## low quartz (silicon(IV) oxide), Mg–C defect pair (Mg_Si–C_Si), minimum-energy configuration at every charge state
HSE results
remark: energies and stresses disagree on it; not checked against measurements
pressure derivative of the (-1/-2) level position above the valence-band maximum: -147 meV/GPa
pressure coefficient of E_C − ε(-1/-2): 252 meV/GPa